compound	symmetry	system	method	remark	result
Ir(111) with no preadsorbed species	-	band of the antisymmetric C-H stretch of CH3 bonded to Ir (2 modes per cell) at the reacting site before the step Me* + H* → CH4 (earlier: CH4 dissociates at a bond to H), computational cell 1.0 nm² in area	PBEsol	-	avg. bond length (stretching bonds) 1.101 Å
monoclinic HfO<sub>2</sub>	P2<sub>1</sub>/c, no. 14	nearest-neighbor Sn<sub>Hf</sub>–Ta<sub>Hf</sub> pair, total magnetic moment 1 μB for q = -2 and 2 μB for q = -3	HISS	the pair isn't bound at some charges; this method missed its lab check	ε(−2/−3) − E<sub>v</sub> 6.25 eV; E<sub>c</sub> − ε(−2/−3) 0.33 eV
2D NbOClI (NbOI<sub>2</sub> prototype), Cl top / I bottom	-	relaxed from a polar initial structure	r2SCAN	not checked against measurements	lattice constant along the metal–oxygen chains 3.895 Å; lattice constant along the halide-bridged axis 7.182 Å; distance between the top and bottom atomic planes 4.23 Å; metal–metal dimerization (long minus short M–M distance across the halogen bridges) 1.095 Å; 2D in-plane polarisation 141 pC/m; ΔV (vacuum above minus vacuum below) -1.039 V
ZrSi<sub>2</sub>	Cmcm, no. 63	vacancy-assisted Cu migration, on Zr's site, paired with a Zr vacancy, axes c < a < b	RPBE on r²SCAN geometries	not checked against measurements; activation energies built on it missed their lab check	migration barrier E<sub>m</sub> (∥ [100]) 3.07 eV; upper limit of the migration energy within the (010) plane 3.37 eV; upper bound on the migration barrier for three-dimensional diffusion 5.06 eV; energy of the highest solute–vacancy exchange transition state above the lowest-energy solute–vacancy pair 3.07 eV
a-In–Ga–Zn–O with cation ratio In:Ga:Zn = 1:4:1	-	O atom (bonded to 3 Ga; 3.94 Å from the defect) at interstitial H (charge +1; as a hydroxyl; nearest metals Ga at 2.5 Å, Ga at 2.6 Å, Ga at 2.6 Å, Ga at 3.1 Å and Ga at 3.2 Å)	LAK on r²SCAN geometries	such values missed their lab check; a learned potential made the glass	C_Q (e²qQ/h) of ¹⁷O 4.55 MHz
amorphous In-Zn oxide (In:Zn = 1:1)	-	Zn atom (bonded to 4 O; 3.47 Å from the defect) at an O vacancy (charge +2; the missing O was bonded to 4 In; nearest metals In at 1.7 Å, In at 2.5 Å, In at 2.7 Å, In at 2.7 Å and Zn at 3.5 Å)	HSE06 on r²SCAN geometries	such values missed their lab check; a learned potential made the glass; the structure isn't a minimum in HSE06	nuclear quadrupole coupling constant C_Q of ⁶⁷Zn 14.6 MHz
(0001)-oriented α-Al<sub>2</sub>O<sub>3</sub> with a hydroxylated surface (15.3 bridging OH sites/nm²)	-	band of the Al-O stretch of OH bonded to two Al and Mo (mixed with the Al-O stretch of O bonded to two Al and Mo; one mode per cell) at the reacting site after the step O-H* + O-MoF5* → (O)2MoF4* + HF (earlier: MoF6 binds at O-H and loses F as HF), computational cell 1.4 nm² in area	r²SCAN+rVV10	the product may have lower forms	avg. bond length (stretching bonds) 1.836 Å; bond-projected interatomic force constant in Cartesian coordinates 9.4 eV/Å²
gaseous Rh(OH)3	-	name: trihydroxorhodium	binary-encounter-Bethe (BEB) theory on G0W0 levels//ωB97X-D3(BJ)	not checked against measurements	total EI cross section (70 eV) 12.1 Å²; total EI cross section (100 eV) 12.3 Å²; total EI cross section (200 eV) 10.4 Å²; total EI cross section (500 eV) 6.50 Å²; total EI cross section (1000 eV) 4.03 Å²
Zn(C<sub>2</sub>H<sub>5</sub>)<sub>2</sub>(ads) → Zn(C<sub>2</sub>H<sub>5</sub>)(ads) + C<sub>2</sub>H<sub>5</sub>(ads) on O-covered Ru(0001), initial O coverage 9.8 atoms nm⁻²	-	slab area 1.02 × 10⁻¹⁴ cm² per cell	optB88-vdW//rev-vdW-DF2	the same calculation in rev-vdW-DF2 missed its lab check on clean surfaces' barriers; any barrier to entering the layer is left out	apparent activation energy relative to the gas-phase reactant -1.27 eV
ordered Mg<sub>0.125</sub>Zn<sub>0.875</sub>Se	F-43m, no. 216	point defect C<sub>Mg</sub>, ordered phase of the alloy, optimal growth conditions for incorporation, chemical potentials of 0 eV (C) and -2.91 eV (Mg) relative to their elemental references	r²SCAN with HSE06 band edges	not checked against measurements	defect formation energy at the valence band maximum (q = +2) 2.69 eV; defect formation energy at the valence band maximum (q = +1) 3.54 eV; defect formation energy at the valence band maximum (q = 0) 4.91 eV; energy of defect formation with the Fermi level at the gap centre 4.79 eV
wurtzite AlN	P6<sub>3</sub>mc, no. 186	nearest-neighbor Hf<sub>Al</sub>–Zn<sub>Al</sub> pair, charge +1, spin 1/2, about Cs symmetry, nucleus: Al with 4 N at 1.87 to 1.90 Å, 1.9 Å from the atom with the most spin	PBEsol on HSE06 geometries	-	quadrupole coupling constant C<sub>Q</sub>(²⁷Al) 4.14 MHz; local spin population from Voronoi analysis 0.001 electrons
the reaction Ni(tmeda)Cl2* + SiH3* → Ni(tmeda)Cl* + SiH3Cl* on Ni/Si-terminated NiSi(010) (axes b < a < c)	-	tmeda: tetramethylethylenediamine	harmonic transition-state theory on RPBE//rev-vdW-DF2	the path may rise further; may include a sideways shift of the top layer, which this method favours; only an estimate, as no saddle converged	log10 of the site-normalized backward rate constant in s⁻¹ at unit coverages, 300 °C 6.1